Computed values

When monoclinic LiH3O2 (C2/m, #12) (-1.5% biaxial strain in the (001) plane) is calculated with HSE06+D3, the conduction-band effective mass is 0.55 mₑ. We ran DFT (r2SCAN) on tetragonal CaTaNO2 (I4/mcm, #140) and found that its conduction-band effective mass is 0.36 mₑ.